{"compound": "monoclinic ZnAg2SiO4", "space_group": "Pc, no. 7", "method": "DD-RSH-CAM with spin-orbit coupling", "calculated smallest vertical gap relative to the band gap E_g, both from DD-RSH-CAM [eV]": 0.07}
{"compound": "trigonal SnTi2O6", "space_group": "P-31m, no. 162", "method": "DD-RSH-CAM with spin-orbit coupling", "calculated smallest vertical gap relative to the band gap E_g, both from DD-RSH-CAM [eV]": 0.47}
{"compound": "CaGaGeH", "space_group": "P3m1", "method": "DD-RSH-CAM with spin-orbit coupling", "calculated smallest vertical gap relative to the band gap E_g, both from DD-RSH-CAM [eV]": 0.99}
{"compound": "tetragonal PaCl4F", "space_group": "I4/m, no. 87", "method": "DD-RSH-CAM with spin-orbit coupling", "calculated smallest vertical gap relative to the band gap E_g, both from DD-RSH-CAM [eV]": 0.12}